Calculated properties

Crystal & Space group & Functional & Calculated band gap E_g [eV] \\
\hline
Rb2YBiTe4 & P2/m & HSE & 2.2 \\
Rb2CeNb2O7 & Cmcm & r2SCAN+U & 0.0 \\
Al2VF9 & P-3m1 & HSE & 3.6 \\
Pd2Ag5Au5 & C2/m & HSE & 0.0 \\
Rb4AuICl2 & P2/m & HSE & 3.8 \\
Pd4SnGe3 & Pm & HSE & 0.0 \\
Ba2ThO4 & Pbam & r²SCAN & 3.6 \\
In2GaTiBr6 & P-1 & HSE & 2.1 \\
C16H15N3O5 & P-1 & r2SCAN+rVV10 & 1.7 \\
K2AgAs & Cmcm & HSE & 1.8 \\
Ba3InP & C2/m & r2SCAN+rVV10 & 0.0 \\
HgNp(SO4)2 & P-3m1 & HSE & 1.6 \\